Relaxed structures from a DFT study of a free-standing (101) film of 8 cation layers cut from polar orthorhombic (Pca21) Hf0.5Zr0.5O2; polar axis c, Hf and Zr in alternate planes, with 3 HCl taken up on each face per 37 Å² cell

They can include metastable forms, forms that only their symmetry keeps from distorting, and reference structures, such as a clean host or a free molecule. Many lattices were held, and may come from another functional. Learned potentials proposed many of the starting structures, and made any amorphous part.

A film (6 Cl, 6 H, 8 Hf, 32 O and 8 Zr atoms), relaxed in r2SCAN+rVV10:
60
Lattice="5.0387 0 0 0 7.3042 0 0 0 32" pbc="T T F"
H 0.644 4.357 7.008
Cl 0.541 0.431 7.367
Cl 2.628 3.276 7.621
H 0.191 5.724 7.635
O 0.27 4.755 7.807
H 4.186 2.466 8.718
Cl 3.041 6.547 8.97
O 4.812 2.38 9.48
Zr 1.269 3.992 9.668
Hf 1.037 0.494 9.768
O 2.14 2.101 10.204
O 0.458 5.826 10.22
O 2.819 4.321 10.973
O 4.901 0.642 11.452
Zr 3.68 2.328 11.504
Hf 3.872 5.933 11.538
O 2.415 0.098 11.695
O 0.183 3.75 11.694
O 2.514 2.445 13.17
O 0.038 5.961 13.207
Zr 1.194 0.364 13.302
O 2.584 5.473 13.44
Hf 1.145 3.986 13.483
O 0.014 2.032 13.656
O 2.47 0.437 14.898
O 4.933 4.17 15.084
Hf 3.672 2.099 15.174
Zr 3.65 5.782 15.172
O 4.936 0.094 15.407
O 2.397 3.72 15.378
O 4.936 2.258 16.803
O 2.384 5.894 16.78
Hf 1.149 0.21 17.01
Zr 1.151 3.913 17.024
O 2.454 1.792 17.091
O 4.971 5.597 17.313
O 2.513 3.944 18.56
Zr 3.702 1.969 18.706
O 0.246 0.627 18.793
Hf 3.753 5.527 18.947
O 2.712 7.294 18.994
O 5.014 3.563 19.056
O 0.116 5.813 20.373
O 2.731 2.263 20.522
Zr 1.434 0.081 20.641
Hf 1.166 3.745 20.711
O 2.528 5.311 20.762
O 0.395 1.71 21.326
O 3.176 0.16 21.918
O 4.633 3.944 22.01
Hf 3.751 2.059 22.435
Zr 3.538 5.524 22.585
O 2.238 3.622 22.672
Cl 0.799 6.52 23.215
H 1.602 3.464 23.407
O 0.292 2.637 24.131
H 0.794 1.946 24.61
Cl 2.895 1.303 24.659
H 4.838 3.172 24.786
Cl 3.459 5.049 24.992

A film (6 Cl, 6 H, 8 Hf, 32 O and 8 Zr atoms), relaxed in r2SCAN+rVV10:
60
Lattice="5.0387 0 0 0 7.3042 0 0 0 31.6" pbc="T T F"
Cl 0.71 0.36 6.978
Cl 2.576 3.47 7.15
H 0.238 5.614 7.169
H 4.196 4.419 7.302
O 0.077 4.719 7.541
H 4.146 2.363 8.261
Cl 3.189 6.797 8.637
O 4.756 2.324 9.031
Zr 1.187 3.998 9.286
Hf 1 0.503 9.409
O 2.102 2.147 9.673
O 0.541 5.85 9.967
O 2.942 4.363 10.371
Zr 3.608 2.331 10.991
Hf 3.749 6.038 11.1
O 4.903 0.684 11.174
O 2.406 0.296 11.277
O 0.319 3.543 11.272
O 4.948 5.819 12.745
O 2.824 2.824 12.773
O 2.433 5.579 12.901
Zr 1.167 0.215 12.959
Hf 1.097 3.968 13.1
O 0.349 2.003 13.57
O 2.938 0.5 14.097
Zr 3.636 5.841 14.618
Hf 3.633 2.301 14.718
O 4.88 4.138 14.8
O 0.43 6.916 14.933
O 2.365 3.973 14.977
O 4.889 1.989 16.356
O 2.908 6.365 16.431
O 2.364 1.824 16.53
Zr 1.1 3.696 16.624
Hf 1.108 0.15 16.745
O 0.373 5.494 17.25
O 2.889 3.994 17.775
Zr 3.594 2.022 18.259
O 4.908 0.382 18.429
Hf 3.662 5.786 18.387
O 2.386 0.141 18.6
O 0.322 3.14 18.59
O 4.903 5.666 20.048
O 2.77 2.421 20.091
O 2.357 5.273 20.165
Zr 1.177 7.259 20.252
Hf 1.057 3.655 20.37
O 0.353 1.631 20.974
O 3.027 0.134 21.425
O 4.554 3.836 21.643
Zr 3.456 5.466 21.968
Hf 3.663 1.996 22.052
O 2.165 3.595 22.317
Cl 0.644 6.46 22.732
H 1.529 3.499 23.07
O 2.599 1.198 23.815
H 2.672 0.239 24.053
Cl 5.007 2.55 24.143
Cl 3.167 5.596 24.433
H 2.812 1.687 24.622

A film (6 Cl, 6 H, 8 Hf, 32 O and 8 Zr atoms), relaxed in r2SCAN+rVV10:
60
Lattice="5.0387 0 0 0 7.3042 0 0 0 31.8" pbc="T T F"
H 0.628 4.578 7.009
Cl 0.758 0.518 7.284
Cl 2.612 3.543 7.443
H 4.223 4.559 7.667
O 0.149 4.738 7.834
H 4.195 2.349 8.574
Cl 3.223 6.79 8.935
O 4.765 2.329 9.368
Zr 1.204 3.988 9.637
Hf 1.014 0.489 9.678
O 2.126 2.132 9.967
O 0.55 5.836 10.278
O 2.966 4.351 10.686
Zr 3.62 2.304 11.305
Hf 3.766 6.037 11.414
O 4.929 0.672 11.476
O 2.433 0.296 11.593
O 0.343 3.526 11.592
O 2.844 2.819 13.088
O 4.963 5.81 13.057
O 2.447 5.573 13.213
Zr 1.183 0.206 13.266
Hf 1.116 3.96 13.422
O 0.368 1.993 13.885
O 2.956 0.492 14.41
Zr 3.654 5.836 14.933
Hf 3.65 2.293 15.03
O 4.898 4.13 15.118
O 0.451 6.905 15.247
O 2.382 3.966 15.294
O 4.907 1.978 16.671
O 2.932 6.356 16.75
O 2.382 1.816 16.842
Zr 1.118 3.687 16.943
Hf 1.128 0.137 17.061
O 0.394 5.486 17.569
O 2.907 3.989 18.096
Zr 3.615 2.012 18.563
Hf 3.687 5.779 18.717
O 4.931 0.374 18.753
O 2.406 0.132 18.911
O 0.342 3.125 18.907
O 2.791 2.408 20.398
O 4.956 5.653 20.365
O 2.404 5.27 20.495
Zr 1.214 7.255 20.573
Hf 1.074 3.679 20.684
O 0.399 1.63 21.324
O 3.084 0.125 21.697
O 4.568 3.847 21.972
Hf 3.668 1.999 22.321
Zr 3.479 5.478 22.341
O 2.174 3.599 22.574
Cl 0.738 6.436 23.093
H 1.562 3.459 23.336
O 0.212 2.662 24.082
Cl 2.824 1.234 24.505
H 4.728 3.291 24.625
H 0.574 1.982 24.675
Cl 3.399 5.092 24.791

A film (6 Cl, 6 H, 8 Hf, 32 O and 8 Zr atoms), relaxed in r2SCAN+rVV10:
60
Lattice="5.0387 0 0 0 7.3042 0 0 0 31.5" pbc="T T F"
Cl 0.862 0.786 6.981
H 3.151 3.892 6.991
H 2.236 2.606 7.07
Cl 0.314 4.675 7.154
O 2.77 3.236 7.598
H 4.133 2.433 8.376
Cl 3.219 6.78 8.635
O 4.739 2.315 9.144
Hf 0.996 0.482 9.417
Zr 1.183 3.972 9.363
O 2.087 2.115 9.749
O 0.535 5.83 9.993
O 2.947 4.34 10.403
Zr 3.613 2.292 11.054
Hf 3.761 6.01 11.139
O 4.917 0.657 11.21
O 2.417 0.257 11.315
O 0.304 3.551 11.335
O 2.811 2.801 12.826
O 4.949 5.807 12.794
O 2.436 5.555 12.949
Zr 1.173 0.194 12.998
Hf 1.096 3.954 13.159
O 0.339 1.981 13.607
O 2.94 0.48 14.143
Zr 3.638 5.826 14.668
Hf 3.631 2.282 14.765
O 4.878 4.118 14.852
O 2.365 3.957 15.031
O 0.438 6.894 14.98
O 4.891 1.964 16.402
O 2.917 6.348 16.484
O 2.365 1.804 16.573
Zr 1.101 3.675 16.676
Hf 1.11 0.126 16.795
O 0.378 5.474 17.303
O 2.892 3.977 17.826
Zr 3.598 2 18.294
Hf 3.668 5.769 18.448
O 4.91 0.361 18.485
O 2.385 0.122 18.643
O 0.327 3.109 18.637
O 2.774 2.397 20.127
O 4.937 5.638 20.096
O 2.385 5.258 20.223
Zr 1.193 7.242 20.304
Hf 1.056 3.666 20.414
O 0.383 1.618 21.054
O 3.067 0.112 21.423
O 4.549 3.835 21.701
Hf 3.649 1.986 22.049
Zr 3.46 5.465 22.068
O 2.155 3.586 22.304
Cl 0.72 6.423 22.822
H 1.543 3.444 23.065
O 0.191 2.654 23.809
Cl 2.805 1.22 24.231
H 4.705 3.292 24.342
H 0.537 1.976 24.412
Cl 3.382 5.079 24.519

A film (6 Cl, 6 H, 8 Hf, 32 O and 8 Zr atoms), relaxed in r2SCAN+rVV10:
60
Lattice="5.0387 0 0 0 7.3042 0 0 0 32.3" pbc="T T F"
H 3.053 1.574 7.025
H 2.845 3.086 7.129
O 3.529 2.399 7.202
Cl 0.825 0.471 7.311
Cl 1.075 4.361 7.42
H 4.218 2.339 8.514
Cl 3.237 6.772 8.988
O 4.732 2.31 9.427
Hf 0.976 0.509 9.708
Zr 1.116 3.97 9.788
O 2.138 2.149 9.89
O 0.496 5.848 10.309
O 2.915 4.347 10.752
Zr 3.564 2.284 11.313
O 4.887 0.676 11.535
Hf 3.716 6.054 11.457
O 2.376 0.322 11.607
O 0.265 3.511 11.684
O 2.796 2.805 13.123
O 4.927 5.818 13.096
Zr 1.137 0.218 13.313
O 2.409 5.589 13.257
Hf 1.087 3.964 13.482
O 0.336 1.997 13.954
O 2.914 0.495 14.453
Zr 3.619 5.844 14.98
Hf 3.611 2.292 15.065
O 4.86 4.136 15.155
O 2.35 3.967 15.34
O 0.4 6.929 15.288
O 4.855 1.991 16.725
O 2.864 6.354 16.785
O 2.338 1.821 16.904
Zr 1.07 3.691 16.982
Hf 1.078 0.144 17.11
O 0.312 5.492 17.558
O 2.811 4.005 18.183
Zr 3.571 2.013 18.623
Hf 3.642 5.773 18.743
O 4.875 0.368 18.788
O 0.284 3.159 18.939
O 2.362 0.108 18.979
O 4.959 5.572 20.3
O 2.765 2.469 20.455
Zr 1.161 7.172 20.647
Hf 1.031 3.703 20.704
O 2.401 5.272 20.727
O 0.373 1.665 21.209
O 2.892 0.166 21.841
O 4.542 3.842 22.041
Hf 3.765 1.933 22.273
Zr 3.597 5.583 22.543
O 0.328 6.62 22.602
Cl 2.012 3.504 23.268
H 0.846 6.712 23.443
O 4.585 4.814 24.505
Cl 4.57 1.73 24.559
H 4.736 3.85 24.592
Cl 2.39 6.515 24.62
H 4.077 5.102 25.275

A film (6 Cl, 6 H, 8 Hf, 32 O and 8 Zr atoms), relaxed in r2SCAN+rVV10:
60
Lattice="5.0387 0 0 0 7.3042 0 0 0 32.1" pbc="T T F"
Cl 2.821 3.458 7.038
H 4.509 4.62 7.022
H 0.292 5.973 7.109
Cl 0.332 0.798 7.279
O 0.341 5.007 7.267
Cl 2.863 6.447 8.391
H 4.233 2.939 8.468
Zr 1.474 4.229 9.054
O 4.828 2.98 9.256
Hf 1.149 0.552 9.555
O 2.217 2.263 9.625
O 0.398 5.904 9.954
O 2.724 4.503 10.611
Zr 3.619 2.526 11.083
O 2.492 0.174 11.24
O 4.995 0.926 11.154
Hf 3.953 5.949 11.361
O 4.851 4.024 11.888
O 2.328 2.489 12.613
Zr 1.355 0.524 12.971
O 4.934 6.384 13.125
O 2.47 5.56 13.167
Hf 1.154 3.972 13.392
O 0.142 2.045 13.814
O 2.636 0.525 14.514
Zr 3.633 5.883 14.886
O 2.551 3.616 15.115
O 0.08 4.454 15.066
Hf 3.836 1.98 15.314
O 4.804 0.099 15.799
O 2.344 5.874 16.448
Zr 1.353 3.933 16.832
O 2.417 1.669 17.034
O 4.884 2.526 16.999
Hf 1.154 0.018 17.277
O 0.176 5.442 17.743
O 2.599 3.923 18.425
Zr 3.638 1.974 18.747
O 0.09 0.566 18.955
O 2.541 7.01 18.956
Hf 3.817 5.394 19.192
O 4.76 3.498 19.718
O 2.312 1.894 20.258
Zr 1.351 7.301 20.744
O 2.29 5.183 20.864
O 4.772 5.995 20.89
Hf 1.22 3.369 21.084
O 0.24 1.577 21.731
O 2.748 0.038 22.275
O 2.818 3.239 22.546
Zr 3.513 5.321 22.592
O 0.277 4.215 22.725
Hf 3.794 1.594 23.117
H 0.529 3.936 23.637
Cl 0.06 6.853 23.942
O 2.552 1.045 24.849
Cl 2.583 5.169 24.857
H 2.405 0.09 25.006
H 1.715 1.526 25.049
Cl 5.035 2.595 25.078

A film (6 Cl, 6 H, 8 Hf, 32 O and 8 Zr atoms), relaxed in r2SCAN+rVV10:
60
Lattice="5.0387 0 0 0 7.3042 0 0 0 32.6" pbc="T T F"
H 0.785 4.784 7
Cl 2.663 3.447 7.564
H 0.136 6.008 7.741
Cl 0.308 0.798 7.815
O 0.325 5.046 7.81
H 4.215 3.012 8.971
Cl 2.874 6.448 8.955
Zr 1.449 4.232 9.614
O 4.782 3.009 9.776
Hf 1.147 0.546 10.089
O 2.184 2.269 10.183
O 0.374 5.905 10.462
O 2.705 4.505 11.171
Zr 3.614 2.533 11.613
O 4.978 0.922 11.675
O 2.472 0.169 11.779
Hf 3.941 5.956 11.888
O 4.86 4.029 12.4
O 2.331 2.49 13.152
Zr 1.347 0.53 13.509
O 4.933 6.381 13.648
O 2.471 5.565 13.704
Hf 1.155 3.978 13.912
O 0.132 2.053 14.331
O 2.631 0.529 15.048
Zr 3.634 5.886 15.415
O 2.548 3.621 15.643
O 0.078 4.453 15.588
Hf 3.833 1.988 15.837
O 4.809 0.106 16.314
O 2.344 5.879 16.975
Zr 1.351 3.938 17.357
O 4.886 2.525 17.521
O 2.419 1.673 17.56
Hf 1.153 0.025 17.798
O 0.171 5.447 18.259
O 2.599 3.928 18.948
Zr 3.639 1.979 19.27
O 0.085 0.565 19.476
O 2.537 7.012 19.479
Hf 3.816 5.401 19.712
O 4.76 3.503 20.237
O 2.308 1.898 20.777
Zr 1.349 0 21.265
O 2.289 5.185 21.385
O 4.772 5.996 21.412
Hf 1.218 3.373 21.605
O 0.237 1.58 22.25
O 2.746 0.041 22.794
O 2.816 3.241 23.065
Zr 3.511 5.323 23.112
O 0.275 4.216 23.247
Hf 3.792 1.597 23.637
H 0.527 3.939 24.159
Cl 0.056 6.855 24.464
O 2.545 1.048 25.364
Cl 2.58 5.17 25.376
H 2.397 0.094 25.522
H 1.709 1.53 25.566
Cl 5.029 2.597 25.6

A film (6 Cl, 6 H, 8 Hf, 32 O and 8 Zr atoms), relaxed in r2SCAN+rVV10:
60
Lattice="5.0387 0 0 0 7.3042 0 0 0 32" pbc="T T F"
Cl 1.566 4.379 6.985
Cl 1.817 0.788 7.307
H 4.436 7.139 7.254
O 4.54 6.745 8.128
H 3.662 6.399 8.464
Cl 4.106 3.078 8.83
Zr 1.443 4.111 9.329
Hf 1.023 0.102 9.512
O 2.501 5.961 9.483
O 1.658 2.086 9.923
O 0.139 5.421 10.295
O 4.437 0.539 10.712
Zr 3.267 2.074 11.18
O 2.439 4.096 11.324
H 0.02 4.162 11.287
Hf 3.469 5.964 11.406
O 2.034 0.172 11.529
O 4.899 3.463 11.97
O 4.679 6.421 13.048
O 2.703 2.039 13.157
Hf 1.442 3.716 13.349
O 2.368 5.594 13.338
Zr 1.246 0.257 13.475
O 0.316 2.01 13.953
O 0.389 4.531 14.922
Zr 3.775 5.673 14.958
O 2.515 0.204 15.058
O 2.754 3.656 15.106
Hf 3.781 1.845 15.232
O 4.995 0.029 15.575
O 4.827 2.619 16.789
Zr 1.43 3.829 16.835
O 2.761 5.616 16.762
O 2.436 1.789 16.983
Hf 1.435 7.217 17.085
O 0.334 5.47 17.562
O 2.458 3.796 18.616
O 0.354 0.686 18.65
Zr 3.782 1.926 18.66
O 2.746 7.15 18.786
Hf 3.82 5.368 18.928
O 4.86 3.551 19.428
O 2.607 1.841 20.285
O 4.819 6.108 20.53
Zr 1.436 0.035 20.558
O 2.384 5.329 20.632
Hf 1.441 3.45 20.706
O 0.339 1.69 21.386
O 2.805 0.043 22.129
O 2.956 3.389 22.251
O 0.453 4.357 22.318
Zr 3.646 5.402 22.375
Hf 3.836 1.652 22.722
H 0.667 3.974 23.193
Cl 0.249 6.992 23.59
O 0.159 2.671 24.234
H 1.011 2.232 24.548
Cl 2.88 5.108 24.658
Cl 2.698 1.468 24.952
H 4.68 2.922 25.015
